Simulation summary

Crystal & Space group & System & Theory & Remark & Result \\
\hline
an extra W atom in hydrogenated amorphous silicon, with 10% H & - & charge +2, Fermi level at mid-gap, mean over cells' lowest sites & DD-PBE0 on r2SCAN geometries & not checked against measurements; a learned potential made the glass; charge or spin leaves the guest in some cells; an electronic state is unsure & solution energy (against a free W atom) -7.07 eV \\
IrO₂ & P4₂/mnm, tetragonal & Os at the O position (Os_O) & PBEsol on r2SCAN geometries & not checked against measurements & solution energy (against bulk Os and O2) 7.48 eV \\
MoSi₂ & I4/mmm, tetragonal & Ga at an interstitial site (Gaᵢ) & optB86b-vdW on r2SCAN geometries & not checked against measurements; may not be converged with the cell's size; it pushes an atom of Si off its site & solution energy (against bulk Ga) 5.26 eV \\
Ta₄N₅ & I4/m, tetragonal & W at the Ta position (W_Ta), rich limits from the elemental reference phases or the onset of spontaneous vacancy formation, neglecting secondary compound phases & DFT-r2SCAN & not checked against measurements & solution energy (Ta-rich, W from bulk W) 2.21 eV; solution energy (N-rich, W from bulk W) 0.25 eV \\
Pd₂Si & P-62m, hexagonal & Sn at the Si position (Sn_Si), lowest-energy inequivalent site & PBEsol on r2SCAN geometries & not checked against measurements & solution energy (against bulk Sn and bulk Si) 0.66 eV \\
IrSi & Pnma & Sb on Ir's site, rich limits set by the pure elements or spontaneous vacancies, ignoring other compounds & optB86b-vdW on r2SCAN geometries & not checked against measurements & solution energy (Ir-rich, Sb from bulk Sb) 2.83 eV; solution energy (Si-rich, Sb from bulk Sb) 1.54 eV \\
TaB₂ & P6/mmm, hexagonal & Au at the Ta position (Au_Ta) & PBEsol on r2SCAN geometries & not checked against measurements & solution energy (against bulk Au and bulk Ta) 5.17 eV \\
single interstitial La atom in a-WSi₂ & - & relaxed from the largest voids, site-averaged & PBEsol on r2SCAN geometries & not checked against measurements; a learned potential made the glass & solution energy (against bulk La) -0.50 eV \\